| crystal | symmetry | method | result |
|---|---|---|---|
| Rb2NpO4 | I4/mmm | HSE | calculated direct band gap 3.47 eV |
| AgAlTeSe | I2$_{1}$2$_{1}$2$_{1}$ | HSE | calculated direct band gap 2.07 eV; calculated energy gap including spin-orbit interaction 1.89 eV; calculated SOC-corrected minimum direct gap 1.89 eV |
| SrCaSe$_{2}$ | P4/mmm | HSE | calculated direct band gap 3.02 eV; calculated energy gap including spin-orbit interaction 2.87 eV; calculated SOC-corrected minimum direct gap 2.87 eV |
| KLiHg2Br6 | R-3 | HSE | calculated direct band gap 3.49 eV; calculated energy gap including spin-orbit interaction 3.36 eV; calculated SOC-corrected minimum direct gap 3.36 eV |
| Rb$_{8}$Au$_{3}$OBr$_{3}$ | R$\bar{3}$m | r²SCAN+rVV10 | calculated direct band gap 1.69 eV; calculated energy gap including spin-orbit interaction 1.62 eV |
| yttrium fluoride | Pm$\bar{3}$m | GW (G0W0@r²SCAN) | calculated direct band gap 12.10 eV; VBM quasiparticle weight Z 0.80; quasiparticle renormalization factor Z at the CBM 0.91; calculated energy gap including spin-orbit interaction 11.67 eV; calculated SOC-corrected minimum direct gap 12.07 eV |
| RbAg2BiBr6 | R3 | HSE | calculated direct band gap 3.18 eV; calculated energy gap including spin-orbit interaction 2.39 eV; calculated SOC-corrected minimum direct gap 2.41 eV |
| K2InP2S7 | C2/m | HSE | calculated direct band gap 3.00 eV; calculated energy gap including spin-orbit interaction 3.00 eV |